compound & space group & system & method & remark & result \\
\hline
hydroxylated (111) surface of bixbyite In$_2$O$_3$ with a bridging OH density of 3.4 nm⁻² & - & band of the bend of OH bonded to Hf and In (the higher in wavenumber of 2 such; one mode per cell) at the reacting site after the step O-H* + HfCl4 → O-HfCl3* + HCl, slab model with a cell area of 1.8 nm² & GGA-PBEsol & such values missed their lab check in r2SCAN+rVV10; the product may have lower forms & harmonic vibrational frequency 815 cm⁻¹ \\
β-Si$_3$N$_4$(0001) (NH$_2$: 6.0 nm⁻², NH: 6.0 nm⁻²) & - & gain peak (mostly the less bonded N-H stretch of hydrogen-bonded NH2 bonded to Si) in the infrared difference spectrum (after less before, reacting groups only, field normal to the surface, 20 cm-1 line width) of the step N-H* + Hf(NMe2)4 → N-Hf(NMe2)3* + HNMe2, slab model with a cell area of 1.5 nm² & r²SCAN+rVV10 & such values missed their lab check in r2SCAN+rVV10; the product may have lower forms & harmonic vibrational frequency 3575 cm⁻¹ \\
gaseous InCl2Br⁻ & - & doublet, anion of: bromodichloroindium & ωB97X-D3(BJ) & - & harmonic vibrational frequency of mode 1 of 6 (ascending order) 68 cm⁻¹; harmonic vibrational frequency of mode 2 of 6 (ascending order) 78 cm⁻¹; harmonic vibrational frequency of mode 3 of 6 (ascending order) 98 cm⁻¹; harmonic vibrational frequency of mode 4 of 6 (ascending order) 211 cm⁻¹; harmonic vibrational frequency of mode 5 of 6 (ascending order) 293 cm⁻¹; harmonic vibrational frequency of mode 6 of 6 (ascending order) 296 cm⁻¹ \\
hydroxylated wurtzite ZnO(10-10), with 3.0 terminal OH, 3.0 bridging OH and 3.0 H2O per nm² & - & band of the rock of OH2 bonded to Zn (mixed with the wag of OH2 bonded to Zn; bend of OH bonded to three Zn; 4 modes per cell), 1.3 nm² cell & rev-vdW-DF2 & such values missed their lab check in r2SCAN+rVV10 & harmonic vibrational frequency (intensity-weighted average) 1023 cm⁻¹ \\
GaN & - & native nitrogen interstitial, charge -1, Cs symmetry, local vibrational mode: the 3rd highest of 5 & HSE06 at r²SCAN's lattice & - & harmonic frequency 868 cm⁻¹ \\
H-terminated Si(100)-(2×1) (one H per dimer atom) & - & band of the twist of CH2 bonded to C and Si (mixed with the rock of CH3 bonded to C; the lower in wavenumber of 2 such; one mode per cell) at the reacting site after the step Si-H* + Si(nPr)(OMe)3 → Si-Si(nPr)(OMe)2* + MeOH, slab model with a cell area of 1.2 nm² & GGA-PBEsol & the product may have lower forms & harmonic vibrational frequency 954 cm⁻¹ \\
gaseous YH2⁺ & - & singlet, cation of: yttrium dihydride & ωB97X-D3(BJ) & - & harmonic vibrational frequency of mode 1 of 3 (ascending order) 531 cm⁻¹; harmonic vibrational frequency of mode 2 of 3 (ascending order) 1669 cm⁻¹; harmonic vibrational frequency of mode 3 of 3 (ascending order) 1711 cm⁻¹ \\
hydroxylated monoclinic HfO2(-111), with 2.3 terminal OH and 2.3 bridging OH per nm² & - & band of the antisymmetric C-H stretch of CH2 bonded to C and Zn (one mode per cell) at the reacting site after the step O-H* + ZnEt2 → O-ZnEt* + C2H6, 1.3 nm² cell & GGA-PBEsol & such values missed their lab check in r2SCAN+rVV10; the product may have lower forms & harmonic vibrational frequency 3008 cm⁻¹ \\
2H-WS2 & P63/mmc & interstitial H, 2H polytype, at the measured lattice, charge -1, Cs symmetry, local vibrational mode: the 3rd highest of 4, a bend or wag of H across its bond to S & HSE06 & - & harmonic frequency 754 cm⁻¹ \\
monoclinic O$_2$Zr & P2$_1$/c & hydrogen interstitial paired with the fluorine interstitial, charge 0, C1 symmetry, local vibrational mode: the highest of 2, mainly a stretch of O-H & PBEsol at r²SCAN's lattice & the structure may be metastable in r2SCAN & harmonic frequency 3360 cm⁻¹ \\
H-terminated Ge(110) (apart from the reaction site) & - & band of the Ge-H stretch of GeH bonded to three Ge (2 modes per cell) at the reacting site after the step SiH3CH3(g) → SiH2CH3* + H* (at two bonded surface atoms (bare Ge and bare Ge)), slab model with a cell area of 1.4 nm² & rev-vdW-DF2 & the product may have lower forms & harmonic vibrational frequency (intensity-weighted average) 1945 cm⁻¹ \\
OH-terminated α-cristobalite SiO$_2$(101) with 4.9 single Si-OH groups per nm² & - & band of the bend of OH bonded to Hf and Si (one mode per cell) at the reacting site after the step O-HfCl3* + H2S → O-HfCl2(SH)* + HCl (earlier: HfCl4 binds at O-H and loses Cl as HCl), slab model with a cell area of 1.6 nm² & GGA-PBEsol & such values missed their lab check in r2SCAN+rVV10; the product may have lower forms & harmonic vibrational frequency 1098 cm⁻¹ \\
2H-MoS$_2$ & P6$_3$/mmc & hydrogen interstitial paired with a substitutional niobium impurity at the molybdenum site, 2H polytype, at the measured lattice, charge 0, Cs symmetry, local vibrational mode: the 3rd highest of 3, a bend or wag of H across its bond to S & r²SCAN & the structure may be metastable in r2SCAN; may lie within the host's longitudinal optical band & harmonic frequency 481 cm⁻¹ \\
cubic C & Fd$\bar{3}$m & hydrogen interstitial paired with a substitutional arsenic dopant, charge 0, C3v symmetry, local vibrational mode: the highest of 2, mainly a stretch of As-H & HSE06 at r²SCAN's lattice & - & harmonic frequency 2839 cm⁻¹ \\
alpha-Al$_2$O$_3$ & R$\bar{3}$c & hydrogen interstitial paired with a vacancy on the oxygen sublattice, charge -1, C1 symmetry, local vibrational mode: the highest of 3, mainly a stretch of Al-H & r²SCAN & rough, as the stretch pulls hard on its neighbours & harmonic frequency 2245 cm⁻¹; ω$_{harm}$ (defect H → D) 1609 cm⁻¹ \\
AsGa & - & vacancy on the arsenic sublattice paired with a substitutional nitrogen impurity at the arsenic site, charge -1, C1 symmetry, local vibrational mode: the 3rd highest of 3 & HSE06 at r²SCAN's lattice & - & harmonic frequency calculated in the 64-atom host supercell with one k-point 424 cm⁻¹ \\
gaseous PtO3⁺ & - & doublet, cation of: platinum trioxide & ωB97X-D3(BJ) & - & harmonic vibrational frequency of mode 1 of 6 (ascending order) 211 cm⁻¹; harmonic vibrational frequency of mode 2 of 6 (ascending order) 227 cm⁻¹; harmonic vibrational frequency of mode 3 of 6 (ascending order) 263 cm⁻¹; harmonic vibrational frequency of mode 4 of 6 (ascending order) 719 cm⁻¹; harmonic vibrational frequency of mode 5 of 6 (ascending order) 800 cm⁻¹; harmonic vibrational frequency of mode 6 of 6 (ascending order) 849 cm⁻¹ \\
hydrogen-terminated Si-face 4H-SiC(0001) surface (one H on each surface Si) & - & band of the torsion of CH3 bonded to Si (2 modes per cell) at the reacting site after the step Si-H* + SiMe3(NMe2) → Si-SiMe3* + HNMe2, slab model with a cell area of 1.0 nm² & r²SCAN+rVV10 & the product may have lower forms; less sure, as it couples to atoms that were held & harmonic vibrational frequency (intensity-weighted average) 316 cm⁻¹; ν̃_harm with H replaced by ²H 225 cm⁻¹ \\
InGaZnO4 & P2/m & Si on Ga's site next to a vacancy of Ga, Ga and Zn ordered in rows, charge -2, C1 symmetry, local vibrational mode: the highest of 4, mainly a stretch of O-Si & HSE06 at r²SCAN's lattice & its lab check passed, but had no case like this & harmonic frequency 986 cm⁻¹ \\
gaseous Pb(OH)⁻ & - & triplet, anion of: hydroxolead & ωB97X-D3(BJ) & - & harmonic vibrational frequency of mode 1 of 3 (ascending order) 416 cm⁻¹; harmonic vibrational frequency of mode 2 of 3 (ascending order) 671 cm⁻¹; harmonic vibrational frequency of mode 3 of 3 (ascending order) 3882 cm⁻¹ \\
adsorbate-free Ru(0001) & - & band of the Ru-O stretch of O bonded to Mo and Ru (the lower in wavenumber of 2 such; one mode per cell) at the reacting site after the step MoO2Cl2 → MoO2Cl* + Cl*, slab model with a cell area of 1.0 nm² & r²SCAN+rVV10 & such values missed their lab check in r2SCAN+rVV10; the product may have lower forms & harmonic vibrational frequency 389 cm⁻¹ \\
beta-Ga$_2$O$_3$ & C2/m & substitutional carbon impurity at the oxygen site paired with a substitutional carbon impurity at the oxygen site, charge +2, at a 3-fold site of O, C1 symmetry, local vibrational mode: the only one, mainly a stretch of C-C & PBEsol at r²SCAN's lattice & its lab check passed, but had no case like this & harmonic frequency 1873 cm⁻¹ \\
gaseous SiHBr2⁺ & - & singlet, cation of: dibromosilyl radical & ωB97X-D3(BJ) & - & harmonic vibrational frequency of mode 1 of 6 (ascending order) 137 cm⁻¹; harmonic vibrational frequency of mode 2 of 6 (ascending order) 448 cm⁻¹; harmonic vibrational frequency of mode 3 of 6 (ascending order) 509 cm⁻¹; harmonic vibrational frequency of mode 4 of 6 (ascending order) 617 cm⁻¹; harmonic vibrational frequency of mode 5 of 6 (ascending order) 800 cm⁻¹; harmonic vibrational frequency of mode 6 of 6 (ascending order) 2352 cm⁻¹ \\